Computed values

At the r2SCAN with semicore states level, an O atom (bonded to 2 In and 1 Ga at 1.88 to 2.22 Å) in InGaZnO₄ in the amorphous state (defect-free, quenched sample 1) (remark: such values missed their lab check; a learned potential made the glass) shows a C_Q (e²qQ/h) of ¹⁷O of 4.20 MHz.
At the DFT-r2SCAN level, a free-standing 0.42 nm diameter [110] nanowire of NbP (I41md) (4 atoms per repeat, as Nb2P2) (remark: this method missed its lab check on elements' work functions; the relaxation wasn't fully converged; magnetic here, unlike the bulk, perhaps spuriously) shows a work function Φ of 4.39 eV.
According to r2SCAN+rVV10, Cl-exchanged hydroxylated wurtzite ZnO(0001) (initially 5.6 bridging OH per nm², 5.5 OH per nm² converted to Cl) (1.08 nm² cell) (remark: the polar slab has an unscreened field) has a broken back-bond count per simulation cell of 0.0.
At the DFT-PBEsol level, layered hexagonal phase of ZnO containing sodium at 16.7% and aluminum at 16.7% of the cation sites, constrained to stay flat (stress-free, one quasi-random Zn32Na8Al8O48 cell) (remark: not checked against measurements) shows a total energy relative to the wurtzite structure of 73.0 meV per formula unit.
At the r2SCAN-D4//ωB97X-D3(BJ) level, gaseous CoF(CO) (name: carbonylfluorocobalt) (remark: not checked against measurements) shows an ionization energy without geometry relaxation of 9.68 eV, an adiabatic ionization energy of 9.33 eV and an adiabatic electron affinity EA_ad of 1.76 eV.
At the one-shot HSE06 on r2SCAN+rVV10 orbitals and geometries level, a T-phase (P42/nmc) HfO₂ (112) film with 8 layers of metal ions and vacuum on both sides (indexed on a 3.6 × 3.6 × 5.2 Å cell, at -3% biaxial strain, bare) (remark: this method missed its lab check; it may have no barrier to the lower form; only metastable; the k-mesh can miss a band edge) shows an ionisation energy I from bulk E_v (mean of top and bottom faces) of 8.07 eV.
At the DFT-HSE06 level, the C–Sn complex (C_O–Sn_Si) in α-quartz SiO₂ (charge +1, spin 1/2, about C1 symmetry, nucleus: Sn with 2 O at 1.97 to 2.30 Å, part of the defect, 3.03 Å from the atom with the most spin) (remark: this charge is never the stable one; the isotropic part lacks core polarization) shows a tin-119 hyperfine tensor eigenvalue with the smallest absolute value of -40.2 MHz, an intermediate-magnitude principal component of the tin-119 hyperfine interaction of -48.0 MHz and a largest-magnitude principal value of the ¹¹⁹Sn hyperfine tensor of -158 MHz.
According to CCSD(T)//ωB97X-D3(BJ), Te⁻ formation from gaseous Te(SH) by electron attachment with loss of neutral SH (remark: not checked against measurements) has an E_th (thermochemical, 0 K) of 0.32 eV.
According to rev-vdW-DF2, the reaction Ru(dmpd)* + O* → Ru(CH3C(CH2)CHC(CH2)CH2)* + OH* on Ru(10-15) (dmpd: 2,4-dimethylpentadienyl) (remark: this method puts whole depositions too far uphill) has a reaction energy with each species adsorbed separately of 0.20 eV.
According to transition-state theory on optB88-vdW//r2SCAN+rVV10, bis(ethylcyclopentadienyl)ruthenium adsorbed on a full inhibitor layer of methanethiol (bound by MeSH → CH3S* + ½ H2; 6.1 per nm²) on pristine Cu(111) (1.48 nm² cell, gas at 10 Pa) (remark: not checked against measurements; with estimated vibrations) has a base-10 logarithm of the equilibrium fractional coverage of the intact adsorbate at 250 °C, without reactions of -5.8.
According to r2SCAN+rVV10, a free-standing (011) slab of polar orthorhombic (Pca21) ZrO₂ with 8 cation layers (polar axis c, with 3 HCl taken up on each face per 38 Å² cell) (remark: the same calculation in HSE06 missed its lab check; it may have no barrier to the lower form; some molecules are loosely bound and turn easily; sensitive to the arrangement of H; only metastable; the k-mesh can miss a band edge) has an IP (bulk VBM, P⁺ surface) of 7.98 eV and an ionization energy from the bulk VBM at the negative polar surface of 9.14 eV.
According to DFT-r2SCAN, Al (Fm3̄m, No. 225) (under a constant hydrostatic pressure of 8 GPa, in tension along [111], other stresses relaxed, stress and strain counted from the hydrostatic state) has a transverse strain perpendicular to the loading direction and to [11̄0] at 1% tensile strain of -0.3 %, a transverse strain perpendicular to the loading direction and to [11̄0] at 2.5% tensile strain of -0.6 %, a transverse strain perpendicular to the loading direction and to [11̄0] at 5% tensile strain of -1.1 %, a transverse strain perpendicular to the loading direction and to [11̄0] at 7.5% tensile strain of -1.6 %, a transverse strain perpendicular to the loading direction and to [11̄0] at 10% tensile strain of -1.9 % and a transverse strain perpendicular to the loading direction and to [11̄0] at 12.5% tensile strain of -2.3 %.
According to DFT-r2SCAN, CsCl-type IrAl (r2SCAN structure) has a G/A (ballistic) across (001) of 0.324 ×10¹⁵ S/m², a G/A (ballistic) across (110) of 0.308 ×10¹⁵ S/m² and a G/A (ballistic) across (111) of 0.310 ×10¹⁵ S/m².
According to DFT-r2SCAN, wurtzite ZnO containing 33.3 at.% magnesium relative to total cations ((0001) film at +2% biaxial strain, one quasi-random Zn32Mg16O48 cell, single domain) (remark: not checked against measurements) has a piezoelectric tensor component e33 of 1.80 C/m², a piezoelectric tensor component e31 of -0.53 C/m², a piezoelectric tensor component e15 of -0.37 C/m² and a substrate-clamped piezoelectric coefficient (e31,f) of -1.76 C/m².
According to HSE06-D3(BJ)//r2SCAN+rVV10, the reaction CH3* + H* → CH4(g) (recombinative desorption) at the two atoms of the upper terrace's last dimer (Si-CH3 and Ge-H) on Si(001)-(2×1) with SB steps having rebonded edges and H passivation away from the reaction site (4.73 nm² cell) (remark: r2SCAN+rVV10 missed its lab check on barriers) has a forward reaction barrier, E_a,fwd of 2.54 eV and a ΔE‡_rev (adsorbed products) of 1.18 eV.
At the r2SCAN with semicore states level, a Zn atom (bonded to 5 O at 2.02 to 2.24 Å) in non-crystalline In–Ga–Zn oxide with [In]:[Ga]:[Zn] = 2:2:1 (defect-free, quenched sample 1) (remark: such values missed their lab check; a learned potential made the glass) shows a ⁶⁷Zn quadrupolar coupling constant C_Q of 12.0 MHz.